First-principles data

TiPd5 (F-43m) was studied in GGA-PBEsol, where its electronic DOS in a window of about ±0.2 eV centered on the Fermi energy equals 0.732 states/eV per atom.
Within vdW-DF-cx, CoPdGe2 (P21) (-2% biaxial strain in the (001) plane) is found to have an electronic DOS in a window of about ±0.2 eV centered on the Fermi energy of 0.510 states/eV per atom.